FePd3Cu (Cmcm) was studied in r²SCAN, where its shortest Fe–Pd bond length equals 2.58 Å and its shortest Pd–Cu bond length equals 2.59 Å.

Within r²SCAN, Y8P4S3 (C2/m) is found to have a free-carrier plasma energy without interband screening of 3.15 eV, an unscreened plasma energy (minimum over polarisation directions) of 3.02 eV, a lowest plasmon frequency of 16.90 eV, a percentage of solar radiation absorbed by an opaque slab of 57 %, a visible transmittance T<sub>vis</sub> at a film thickness of 10 nm of 67 % and a bandwidth of hyperbolic dispersion of 0.00 eV.

Am<sub>3</sub>CmZr<sub>4</sub>O<sub>14</sub> (R-3m, No. 166) was studied in r²SCAN, where its conduction-band effective mass equals 25.00 mₑ.

C<sub>10</sub>H<sub>8</sub>BCl<sub>2</sub>N<sub>2</sub> (P-1, No. 2) was studied in HSE, where its calculated direct band gap equals 0.39 eV, its calculated E<sub>g</sub>^SOC equals 0.32 eV and its calculated min. direct gap (incl. SOC) equals 0.39 eV.